Calculated properties

compound & space group & method & bulk modulus [GPa] \\
\hline
TaCuAl & Imma & HSE06 & 176 \\